Formula; Symmetry; System; Method; Remark; Result
wurtzite GaN; P63mc; Ge on Ga's site next to a vacancy of Ga, charge -1, spin 1/2, about Cs symmetry, nucleus: N with 4 Ga at 1.94 to 1.98 Å, 2.97 Å from the atom with the most spin, mean of 2 alike; PBEsol on HSE06 geometries; -; "a_iso(¹⁴N) 3.18 MHz; ¹⁴N dipolar HFCC A_dip (A∥ = A_iso + 2A_dip) 2.00 MHz; quadrupolar coupling constant C_Q for nitrogen-14 0.01 MHz; Voronoi atomic spin population ρ 0.037 electrons"
beta-Si3N4; P63/m; tantalum in an interstitial position, charge 0, spin 1/2, about S6 symmetry, nucleus: N with 3 Si at 1.75 to 1.76 Å and 1 Ta at 2.44 Å, 2.44 Å from the atom with the most spin, mean of 6 alike; r²SCAN on HSE06 geometries; in a test radical the isotropic part was over 25% off the all-electron value; "a_iso(¹⁴N) -0.38 MHz; ¹⁴N dipolar HFCC A_dip (A∥ = A_iso + 2A_dip) 0.24 MHz"
wurtzite AlN; P63mc; nitrogen vacancy, charge 0, spin 1/2, about Cs symmetry, nucleus: N with 4 Al at 1.88 to 1.89 Å, 1.88 Å from the atom with the most spin; r²SCAN on HSE06 geometries; in a test radical the isotropic part was over 25% off the all-electron value; "a_iso(¹⁴N) 27.3 MHz; ¹⁴N dipolar HFCC A_dip (A∥ = A_iso + 2A_dip) 2.79 MHz"
h-BN; P63/mmc; vacancy of B next to interstitial H, at the measured lattice, charge 0, spin 1, about C2v symmetry, nucleus: N with 2 B at 1.40 Å, with the most spin, mean of 2 alike; r²SCAN on HSE06 geometries; in a test radical the isotropic part was over 25% off the all-electron value; "a_iso(¹⁴N) 41.1 MHz; ¹⁴N dipolar HFCC A_dip (A∥ = A_iso + 2A_dip) 20.1 MHz"